DFT results

ZnPb2MgSe4 (space group I-4, No. 82) was studied in TASK, where its mean electron mass equals 0.50 electron masses. Within PBEsol, FeInB2O6 (space group R-3, No. 148) (all spins aligned parallel) is found to have a largest spin moment on one atom of 4.049 μB. Within r2SCAN, BaTeSe2 (space group P4mm, No. 99) (remark: doubtful: the k-mesh, or the interpolation on it, may be too coarse) is found to have a density of states within about 0.2 eV of the Fermi level of 0.014 states/eV per atom. Within TM, Pd3Mo (space group R-3m, No. 166) is found to have a density of states within about 0.2 eV of the Fermi level of 1.067 states/eV per atom and a mean Fermi velocity of 3.689 10⁵ m/s. Within r2SCAN, ZrTiN2 (space group C2) (-4.5% biaxial strain in the (010) plane, other dimensions held) is found to have a density of states within about 0.4 eV of the Fermi level of 0.348 states/eV per atom, an energy relative to the unstrained cell of 100.3 meV/atom and a mean in-plane stress, positive in tension of -36.66 GPa. Within HSE06, Ta4Os2NiPdSn4 (space group I-4) (+1.5% biaxial strain in the (001) plane) is found to have a lattice constant a of 6.231 Å, a lattice constant c of 12.11 Å, a density of 12.32 g/cm³, a mean distance to the nearest neighbour of 2.621 Å, a shortest distance from Pd to its first shell of neighbours of 2.678 Å and a longest distance from Pd to its first shell of neighbours of 2.722 Å. Within RPA@PBEsol, Ir3Ge (space group Pm-3m, No. 221) (remark: doubtful: it includes the strain energy of another functional's geometry) is found to have an energy of formation of 0.0 eV per atom. Within HSE06+D3, TeAsBr (space group P3m1, No. 156) (remark: doubtful: two programs disagree under rev-vdW-DF2) is found to have a mean electron mass of 0.22 electron masses.